When a surface Ru atom (bonded to H, O and 9 Ru; 1.1 Å below the adsorbate-free surface's top heavy atom; one of 2 alike) beside the adsorbed product of the step N2H4 → NHNH2* + H* (N2H4 dissociates at a bond to H) on O(2×2)/Ru(0001) surface with hcp-site O at 1/4 ML coverage (coverage 0.99 per nm²) is calculated with r2SCAN on r2SCAN+rVV10 geometries (remark: the product may have lower forms), the net Bader charge of the ruthenium atom in the ground state is 0.27 e and the Ru Bader charge (core-hole state, incl. hole charge) is -0.05 e.
We ran PBEsol on the band of the Si-O stretch of OH bonded to Si (mixed with the motion of the slab's own bonds; the lower in wavenumber of 2 such; one mode per cell) at the reacting site after the step O-H* + SiMe2(NMe2)2 → O-SiMe2(NMe2)* + HNMe2 on α-cristobalite SiO2(101) with 4.9 single silanols per nm² (1.6 nm² cell) (remark: such values missed their lab check in r2SCAN+rVV10; the product may have lower forms) and found that its harmonic frequency is 891 1/cm.
We ran a collision-limit estimate on ωB97M(2)//PBE0-D3(BJ) on the gas-phase reaction TiCl3(NEt2) → TiCl2(NEt2) + Cl (remark: not checked against measurements) and found that its common logarithm of an upper bound on the high-pressure-limit rate constant in s⁻¹ at 200 °C is -28.4, its common logarithm of an upper bound on the high-pressure-limit rate constant in s⁻¹ at 300 °C is -20.5 and its common logarithm of an upper bound on the high-pressure-limit rate constant in s⁻¹ at 400 °C is -14.9.
We ran transition-state theory on r2SCAN+rVV10 on bis(cyclopentadienyl)ruthenium adsorbed on AlN(0001), with NH2 on three in four of the top Al atoms and NH3 on the rest (1.00 nm² cell, gas at 10 Pa) (remark: not checked against measurements; the polar slab has an unscreened field) and found that its log10 of the equilibrium fractional coverage by the intact molecule at 250 °C, ignoring reactions is -7.7.
When the band of the N-C stretch of CH2 bonded to C and N (mixed with the N-C stretch of CH3 bonded to N; skeletal bend at Hf bonded to three N and Si; 3 modes per cell) at the reacting site after the step Si-H* + Hf(NEtMe)4 → Si-Hf(NEtMe)3* + HNEtMe on H/Si(111) at 1 ML coverage (one H atop each surface Si) (1.2 nm² cell) is calculated with PBEsol (remark: the product may have lower forms), the intensity-weighted centroid of the harmonic frequencies is 1166 1/cm.
When solid Ti2(OiPr)6Cl2 (molecular crystal, space group P43212, 4 formula units per primitive cell) is calculated with rev-vdW-DF2, the mass density is 1.239 g cm⁻³, the lattice constant a is 11.420 Å and the lattice constant c is 21.416 Å.
We ran rev-vdW-DF2//r2SCAN+rVV10 on the previously adsorbate-free ($\bar{1}$11) face of monoclinic-phase ZrO$_{2}$ in which 5.3 oxygen atoms per nm² have been exchanged for sulfur (1.33 nm² cell) and found that its ΔE$_{vac}$ vs. the unmodified surface (referenced to the potential deep in the slab) is 1.23 eV.
We ran PBE0-D3(BJ) on gaseous MgCl(NiPr2) and found that its R(Mg-Cl), central atom-ligand is 2.188 Å, its R(Mg-N), central atom-ligand is 1.897 Å, its intrinsic atomic orbital (IAO) charge of the central Mg atom is 1.59 e and its Bader charge of the central Mg atom is 1.68 e.
We ran r2SCAN on the Ru$_{i}$ defect in α-gallium nitride (net spin 0 μB at charge +2 and 1 μB at charge +1) (remark: one charge is never the lowest (negative U); such energies were too low in their lab check) and found that its vertical photoionisation energy for electron release from charge state +1 is 1.22 eV and its vertical photoluminescence energy for hole capture at charge +1 is 1.14 eV.
We ran HSE06 on r2SCAN geometries on an O atom (bonded to 2 In and 2 Zn; 3.63 Å from the defect) at an O vacancy holding two H (charge 0; as two H on metals; the missing O was bonded to 2 In and 2 Zn; nearest metals Zn at 1.9 Å, Zn at 2.3 Å, In at 2.4 Å, In at 2.6 Å and Zn at 2.7 Å) in amorphous In-Zn oxide (In:Zn = 1:3) (remark: such values missed their lab check; a learned potential made the glass; includes a lasting rearrangement of the glass) and found that its ¹⁷O C_Q is -1.50 MHz.
When self-trapped holes (a peroxide at charge +2) in amorphous Ga-Zn oxide (Ga:Zn = 1:5) (on atoms within a few Å of an O site at the top of the valence band, originally bonded to Zn at 1.91 Å, Zn at 1.92 Å, Zn at 2.06 Å, Zn at 2.08 Å, Fermi level at the conduction band minimum, against the perfect film) is calculated with HISS (remark: a learned potential made the glass; not checked against measurements, and a related check on crystals missed; one site in one model), the formation energy at charge +2 is 5.18 eV.
When the reaction O(surface) + Br2(g) → 2 Br(surface) + 1/2 O2(g) on restructured bare (001) surface of monoclinic HfO$_{2}$ following exchange of 2.8 oxygen atoms per nm² for 2 Br apiece (1.05 nm² cell) is calculated with rev-vdW-DF2//r2SCAN+rVV10 (remark: not checked against measurements; a rebuilt layer, which a real surface needn't reach), the average ΔE of reaction over the coverage range from zero to the present coverage is -0.12 eV.
When the reaction SiH3Cl* → SiH2Cl* + H* on Si-terminated C49-TiSi2(021) (axes a < c < b) is calculated with r2SCAN+rVV10//rev-vdW-DF2 (remark: the same calculation in rev-vdW-DF2 missed its lab check; the saddle has no imaginary mode on a rigid slab), the barrier height from the adsorbed reactant to the transition state is 0.14 eV and the transition-state energy relative to the gas-phase reactant is -0.26 eV.
We ran transition-state theory on optB88-vdW//r2SCAN+rVV10 on dicarbonyl(methylcyclopentadienyl)(nitrosyl)molybdenum adsorbed on a full inhibitor layer of acetic acid (bound by AcOH → C2H3O2* + ½ H2; 5.6 per nm²), less one molecule per cell, on bare TiN(100) (1.78 nm² cell) (remark: not checked against measurements; its electronic state is in doubt; with estimated vibrations) and found that its E$_{a}$(molecular desorption, 250 °C) in the Arrhenius rate law is 1.38 eV, its base-10 logarithm of the rate constant for desorption of the intact molecule in s⁻¹ at 150 °C is 4.0, its base-10 logarithm of the rate constant for desorption of the intact molecule in s⁻¹ at 250 °C is 7.2 and its base-10 logarithm of the rate constant for desorption of the intact molecule in s⁻¹ at 350 °C is 9.3.
We ran r2SCAN molecular dynamics on one impact of a neutral 15 eV He atom on bare W(100) (incident along the normal, on a line that passes 0.90 Å from W at the top and 1.31 Å from W 1.5 Å below the top, slab at 0 K, depths below the host's highest atom, negative above it) (remark: one trajectory, not a mean) and found that its net potential-energy increase ΔE$_{p}$ after 0.5 fs is 0.04 eV, its net potential-energy increase ΔE$_{p}$ after 2.9 fs is 0.14 eV, its net potential-energy increase ΔE$_{p}$ after 5.3 fs is 0.38 eV, its net potential-energy increase ΔE$_{p}$ after 7.8 fs is 1.35 eV, its net potential-energy increase ΔE$_{p}$ after 10.6 fs is 8.21 eV and its net potential-energy increase ΔE$_{p}$ after 11.2 fs is 8.92 eV.
When C49 hafnium disilicide (r2SCAN structure, axes c < a < b) is calculated with LAK, the ⟨v$_{F}$⟩ is 7.29 ×10⁵ m/s.
When SiHCl(ads) → SiCl(ads) + H(ads) on the Mo(321) surface is calculated with harmonic transition-state theory on r2SCAN+rVV10//rev-vdW-DF2 (remark: the same calculation in rev-vdW-DF2 missed its lab check on barriers), the log10 of the forward rate constant in s⁻¹ at 200 °C is 12.9, the log10 of the forward rate constant in s⁻¹ at 300 °C is 13.0, the log10 of the forward rate constant in s⁻¹ at 400 °C is 13.0 and the log10 of the reverse reaction rate per site in s⁻¹ at unit coverages and 300 °C is 8.0.
We ran binary-encounter-Bethe (BEB) theory on Hartree-Fock orbitals with an ωB97M-V threshold on gaseous Ru(allyl)2(CO) (name: bis(allyl)(carbonyl)ruthenium) (remark: not checked against measurements; Hartree-Fock's electronic state may differ from DFT's) and found that its peak electron-impact TICS is 22.1 Å² and its position of the maximum in the electron ionisation cross-section is 78 eV.
We ran DD-PBE0 on HSE06 geometries on the V$_{Si}$ defect in hafnon (hafnium silicate) (charge +1, spin 3/2, about Cs symmetry, nucleus: O with 1 Si at 1.63 Å and 2 Hf at 2.15 to 2.31 Å, 2.19 Å from the atom with the most spin) (remark: this charge is never the stable one; a lower, rearranged state exists; the state is in doubt; the ground state is unsure; the sign means little, as η is near 1) and found that its ¹⁷O nuclear quadrupole coupling e²Qq/h is -3.83 MHz.
We ran RPBE//r2SCAN+rVV10 on the reaction O(surface) + 2 HF(g) → 2 F(surface) + H2O(g) on fluorinated rutile SnO$_{2}$(110) surface with 4.7 terminal and 4.7 bridging F atoms per nm², in which 1.6 O atoms per nm² are then each replaced by 2 F (1.29 nm² cell) (remark: not checked against measurements; a rebuilt layer, which a real surface needn't reach; sensitive to the slab's thickness) and found that its average ΔE of reaction over the coverage range from zero to the present coverage is 0.11 eV and its mean differential reaction energy over the coverage step from 0.8 per nm² to this coverage is 0.41 eV.
When the reaction [C2H5O]* + Hf(NMe2)4 → NMe2* + [C2H5O]Hf(NMe2)3 (Hf(NMe2)4 = tetrakis(dimethylamido)hafnium) at a full inhibitor layer of ethanol (bound by EtOH + OH* → C2H5O* + H2O; 4.7 per nm²) on amorphous Ta$_{2}$O$_{5}$ with 4.7 OH/nm² (1.27 nm² cell) is calculated with HSE06-D3(BJ)//r2SCAN+rVV10 (remark: not checked against measurements; from a constrained structure, not a true saddle; one patch of a glass that a learned potential made; the products lie above the transition state; the slab has a lower form), the transition-state energy relative to the separated reactants is -0.35 eV.
We ran detailed balance with unit sticking on rev-vdW-DF2 on SiH3OC(CF3)(CHC(CF3)(O)) adsorbed on Cu(111) (remark: this method missed its lab check on binding energies) and found that its log₁₀ of the desorption rate coefficient in s⁻¹ at 200 °C is 10.5, its log₁₀ of the desorption rate coefficient in s⁻¹ at 300 °C is 11.9 and its log₁₀ of the desorption rate coefficient in s⁻¹ at 400 °C is 12.9.
We ran B3LYP-D4/C-PCM on the second transition state in the aqueous cleavage of the Si-N bond of Si(NH2)2(OH)-NHSiH3 (a cluster model of silicon nitride) by HF with H3PO4 (3 further explicit waters, etchant at 1 mol/L, its parts already together, associative path; at this point: Si-O forms) and found that its Si–N(leaving group) distance is 1.713 Å, its imaginary-mode frequency ν$_{i}$ (magnitude) is 65 1/cm, its internuclear distance of the nascent Si–O bond is 3.113 Å and its angle between the incoming and leaving groups at the reaction center is 166 °.
We ran HSE06 on r2SCAN geometries on the Si vacancy at the Si core of the Frank partial of vacancy type in silicon carbide (SiC) [P6$_{3}$mc, no. 186] (4H polytype, Burgers vector 1/4[0001], line along ⟨11-20⟩, fault plane (0001), lowest core structure found, one defect per 12.3 Å of line) (remark: not checked against measurements; a neighbour fills the vacancy at the core or in the bulk) and found that its stable q (core site, E$_{F}$ − E$_{V}$ = E$_{g}$/2) is 1 e, its ground-state charge of the defect in bulk material away from the dislocation, E$_{F}$ at the middle of the band gap is 1 e, its (+2/+1) transition level above the bulk valence band maximum for the defect at the dislocation core is 1.19 eV, its (+1/0) transition level above the bulk valence band maximum for the defect at the dislocation core is 1.71 eV, its (0/-2) transition level above the bulk valence band maximum for the defect at the dislocation core is 2.15 eV and its Fermi level above the bulk VBM at which the defect in the bulk changes between charge states +2 and +1 is 1.32 eV.